{"formula": "O on As's site near the interface of Al2O3 on As-terminated In0.5Ga0.5As(001)", "case": "7.3 Å into the In0.5Ga0.5As from interface 1, the upper As-terminated (001) face of In0.5Ga0.5As against Al2O3, at a site bonded to 2 Ga + 2 In", "xc": "HISS", "remark": "one site in one model; one charge is only metastable; the same calculation in HSE06 missed its lab check", "ε(+1/0) − E_VBM, In0.5Ga0.5As [eV]": 1.06}